crystal	symmetry	system	theory	remark	result
amorphous HfO2 with 6.7 OH per nm²	-	tricarbonyl(trimethylenemethane)ruthenium adsorbed on a full inhibitor layer of butylphosphonic acid (bound by BuPO3H2 + OH* → PC4H10O3* + H2O; 3.3 per nm²), 1.19 nm² cell	r²SCAN+rVV10	not checked against measurements; one patch of a glass that a learned potential made	molecular ΔE_ads (negative for binding) -0.59 eV
Au self-diffusion along the Σ7 (321)[-111] symmetric tilt grain boundary in fcc Au	-	-	DFT (r2SCAN)	this method missed its lab check	activation energy for diffusion along [-111] (including any defect formation energy) 0.53 eV; activation energy for diffusion along [1-45] (including any defect formation energy) 0.70 eV
amorphous InGaZnO4	-	In atom (with a share of the trapped electrons; neighbours O at 2.16, 2.18 and 2.32 Å; H at 2.12 Å; nearest metal Zn at 2.63 Å; 1.94 Å from the defect) at an O vacancy holding one H (charge -1; as H on metal; the missing O was bonded to 2 In and 1 Zn; nearest metals In at 1.9 Å, Zn at 2.2 Å, In at 2.2 Å, Ga at 3.3 Å and Ga at 3.6 Å)	r²SCAN ΔSCF	not checked against measurements; a learned potential made the glass; it may ionize in a larger cell; metals trap two of the electrons, and in HSE06 such forms are almost never as stable as charge +1; includes a lasting rearrangement of the glass; without the cell's charged background, about 0.2 eV higher per unit of positive charge	core-electron binding energy shift ΔCEBE of In 3d from the In mean in the defect-free film -0.45 eV
titanium adatom on free-standing single-layer 1T-HfS2	-	-	rev-vdW-DF2	not checked against measurements	binding energy of the free neutral atom to the sheet (positive if bound) 4.80 eV
surface reaction CH2CH* + O* ⟶ CH2C* + OH* on the Mo(111) slab	-	-	harmonic transition-state theory on RPBE//rev-vdW-DF2	-	log10 of the forward rate constant in s⁻¹ at 200 °C, per site at unit coverages 5.7; log10 of the forward rate constant in s⁻¹ at 300 °C, per site at unit coverages 7.0; log10 of the forward rate constant in s⁻¹ at 400 °C, per site at unit coverages 8.0; log10 of the backward rate constant in site⁻¹ s⁻¹ at 300 °C and unit coverages 6.6
Si2N2O	Cmc21	Cu on Si's site, charge 0, spin 3/2, about C1 symmetry, nucleus: N with 2 Si at 1.71 Å and 1 Cu at 1.88 Å, 1.88 Å from the atom with the most spin	hybrid DFT (HSE06)	-	a_iso(¹⁴N) 14.4 MHz; ¹⁴N anisotropic hyperfine constant b (A∥ = a + 2b) 5.54 MHz; quadrupolar coupling constant CQ for nitrogen-14 2.05 MHz; asymmetry parameter η 0.80; integrated spin magnetization in the atom's Voronoi volume 0.436 electrons; s-projected spin magnetization within the atom's PAW sphere 0.020 electrons
Ru	P6_3/mmc	P_i migration, highest saddle point along the three-dimensional migration path, P with 4 Ru in its first coordination shell	DFT (r2SCAN)	-	lower local-mode energy ħω_⊥ of phosphorus transverse to the path (frozen host) 65 meV; vibrational quantum of P for the higher of two modes orthogonal to the reaction coordinate (rigid host) 75 meV
Si–Si scission by aqueous N(CH3)4⁺/OH⁻ in Si(OH)3-SiH3 (Si cluster model)	-	associative mechanism, 3 additional explicit waters, preformed etchant complex at 1 mol/L	ωB97M-V/SMD//B3LYP-D4	this method missed its lab check	relative electronic energy of the product complex (separated reactants set to zero) -186.8 kJ mol⁻¹
reaction Zn(iPr-amd)* → Zn* + iPr-amd* on Cu(111)	-	iPr-amd: N,N'-diisopropylacetamidinate	harmonic transition-state theory on RPBE//rev-vdW-DF2	the saddle has no imaginary mode on a rigid slab	log10 k_fwd (s⁻¹) at 200 °C -3.3; log10 k_fwd (s⁻¹) at 300 °C -0.8; log10 k_fwd (s⁻¹) at 400 °C 0.9; log10 of the backward rate constant in site⁻¹ s⁻¹ at 300 °C and unit coverages 10.5
4H-SiC	P6_3mc	F_C–Va_Si center, 4H polytype, charge +1, spin 1, on the hexagonal site of Si and the quasi-cubic site of C, about Cs symmetry, nucleus: Si with 4 C at 1.83 to 1.91 Å, 1.83 Å from the atom with the most spin, mean of 2 alike, the higher in isotropic coupling's size of 2 such	DD-PBE0 on HSE06 geometries	the isotropic part lacks core polarization	²⁹Si isotropic hyperfine coupling constant 11.7 MHz; silicon-29 dipolar hyperfine coupling constant (A∥ − A_iso)/2 0.08 MHz
c-In2O3	-	Ga_In, charge +1, spin 1/2, on the In site with 6 O at a mean 2.18 Å, about C1 symmetry, nucleus: In with 6 O at 2.11 to 2.34 Å, 2.34 Å from the atom with the most spin	DD-PBE0 on HSE06 geometries	-	indium-115 quadrupole coupling constant eQV_zz/h 201 MHz; integrated spin magnetization in the atom's Voronoi volume -0.005 electrons
gas-phase ion-pair formation e⁻ + BCl2(NHMe) → BCl(NHMe)⁺ + Cl⁻ + e⁻	-	-	PBE0-D3(BJ)//ωB97X-D3(BJ)	not checked against measurements	thermodynamic threshold (T = 0 K) 8.29 eV
SiH3Cl on CsCl-type RuSi(110) terminated by both Ru and Si	-	-	detailed balance with unit sticking on rev-vdW-DF2	this method missed its lab check on binding energies; some starts fell apart, so it may be short-lived	log10 of the thermal desorption rate constant k_des in s⁻¹ at 200 °C -1.1; log10 of the thermal desorption rate constant k_des in s⁻¹ at 300 °C 1.9; log10 of the thermal desorption rate constant k_des in s⁻¹ at 400 °C 4.0
B2 RuAl	Pm-3m	Zr_Al	DFT (r2SCAN)	not checked against measurements	relaxation volume 8.6 Å^3; dE_f/dε for biaxial strain in the (001) plane, tension positive -127 meV/%; strain coefficient of the formation energy for uniaxial stress along [100], tension positive -43 meV/%
Si3N4	-	recoiling N atom, β-Si3N4 structure, on a threefold axis, bonded to 3 Si, 182-atom cell at 0 K, kicked along [-0.01 0.26 -0.26 -1], 64° from pointing at a bonded neighbour, on a line that passes 1.5 Å from the N atom 2.4 Å ahead, one trajectory after a recoil of 17.2 eV	r²SCAN molecular dynamics	-	excess potential energy over the defect-free crystal at t = 2.97 fs 1.97 eV; excess potential energy over the defect-free crystal at t = 3.74 fs 2.79 eV; excess potential energy over the defect-free crystal at t = 5.36 fs 4.46 eV; excess potential energy over the defect-free crystal at t = 8.02 fs 7.01 eV; excess potential energy over the defect-free crystal at t = 12.28 fs 10.69 eV; excess potential energy over the defect-free crystal at t = 18.43 fs 13.20 eV
a-SiO2 with an OH site density of 4.1 sites/nm²	-	full inhibitor layer of methanesulfonic acid (bound by MeSO3H + OH* → CH3SO3* + H2O), lateral cell area 1.45 nm², 3.4 molecules per square nanometre	ωB97M-V//r²SCAN+rVV10	r2SCAN+rVV10 missed its lab check on layers' densities and losses; one patch of a glass that a learned potential made; the slab has a lower form	mean reaction energy per molecule -0.27 eV; reaction energy of re-inserting the least stable molecule into the layer -0.20 eV